elementary step CH3CH(CH3)OH* → CH3CH(CH2)OH* + H* on the Rh(111) surface precovered by 2.5 Me-amd nm⁻², 1.57 nm² cell, Me-amd: N,N'-dimethylacetamidinate
functional: harmonic transition-state theory on optB88-vdW//rev-vdW-DF2
remark: the same calculation in rev-vdW-DF2 missed its lab check on clean surfaces' barriers; any barrier to entering the layer is left out; may be too fast, as any rise to the separated fragments isn't counted
log10(reaction probability per collision from the gas) at 300 °C, site blocking by the layer ignored: -2.5

ordered Mg0.25Zn0.75Se (P-43m, #215), point defect In(Zn), ordered alloy
functional: HSE06
minimum In–Se interatomic distance in charge state +1: 2.60 angstrom
displacement of In from the lattice site in charge state +1: 0.00 angstrom